Computed values

1. InP, N–H complex (N_P–Hᵢ), charge +1, C3v symmetry, local vibrational mode: the highest of 4, mainly a stretch of N-H: r2SCAN anharmonic fundamental wavenumber (along this mode alone) 3171 cm-1, anharmonic first-overtone wavenumber 6178 cm-1, anharmonic fundamental wavenumber (with D in place of H) 2347 cm-1, anharmonic H/D wavenumber ratio 1.351, anharmonic change of the wavenumber (from the harmonic one) -4.8 %